{"formula": "Al₂As₃Ga₃P₂", "sg": "Cm", "case": "sheared by +1.5% between the [001] and [010] axes", "xc": "GFN1-xTB (tight binding)", "strain energy per atom [meV per atom]": 0.659, "shearing stress [GPa]": 0.630}
{"formula": "Ir-Pd-Ga compound Ir₂PdGa₃", "sg": "P4/mmm", "case": "sheared by +4.5% between the [100] and [001] axes", "xc": "DFT (PBEsol)", "wavenumber of the lowest-lying optical phonon at the Brillouin zone centre (negative if imaginary) [cm^-1]": 48.26}